formula & space group & case & theory & remark & result \\
\hline
ZrB$_2$ & P6/mmm & Li in solid solution, element-rich limits at μ$_i$ = μ$_i$(pure element) or where a vacancy formation energy reaches zero, other compounds neglected & r2SCAN meta-GGA & this method missed its lab check; may not be converged with the cell's size; this route is in doubt & equilibrium activation energy of diffusion by Zr vacancies, from its most stable site (Zr-rich) 10.16 eV; equilibrium activation energy of diffusion by Zr vacancies, from its most stable site (B-rich) 6.96 eV \\
ZrC & Fm-3m & dissolved Ir, rich limits set by the pure elements or spontaneous vacancies, ignoring other compounds & r2SCAN meta-GGA & this method missed its lab check; this route is in doubt & equilibrium activation energy of diffusion by Zr vacancies, from its most stable site (Zr-rich) 10.51 eV; equilibrium activation energy of diffusion by Zr vacancies, from its most stable site (C-rich) 9.37 eV \\
ZrSi2 & Cmcm & dissolved Cr, rich limits set by the pure elements or spontaneous vacancies, ignoring other compounds & RPBE on r2SCAN geometries & the same calculation in r2SCAN missed its lab check; may not be converged with the cell's size; this route is in doubt & equilibrium activation energy of diffusion by Zr vacancies, from its most stable site (Zr-rich) 8.89 eV; equilibrium activation energy of diffusion by Zr vacancies, from its most stable site (Si-rich) 5.57 eV \\